First-principles data

| Formula | Symmetry | System | Functional | Result | lab value |
|---|---|---|---|---|---|
| BiCr3Se6 | #12 | - | r2SCAN+rVV10, averaged at 300 K | ⟨mh*⟩ 0.46 m0 | - |
| KIO3 | #1 | - | r2SCAN | static k value 7.7 | static permittivity = 16.9 (at 2 MHz) |
| MgS | #216 | temperature: 300, mass of: S, mass: 79.0 | Boltzmann equation in r2SCAN+rVV10, with S's mass set to 79 | directionally averaged κL at 300 K from the r2SCAN phonon BTE with one element's mass altered 36.20 W m-1 K-1; lattice thermal conductivity along the most conductive direction at 300 K (BTE, r2SCAN, atomic mass of one element changed) 36.20 W m-1 K-1; lowest directional κL at 300 K (r2SCAN, phonon BTE, mass of one element altered) 36.20 W m-1 K-1; lattice thermal conductivity anisotropy κ_max/κ_min at 300 K with one element's mass changed (BTE, r2SCAN) 1.00; isotopically pure average lattice thermal conductivity at 300 K (r2SCAN, BTE, one element's mass changed) 38.37 W m-1 K-1; average phonon linewidth-to-frequency ratio at 300 K from the r2SCAN Boltzmann transport equation with the mass of one element modified 0.7 % | - |
| CaAg2S2 | #164 | - | r2SCAN | calculated band gap 1.25 eV | - |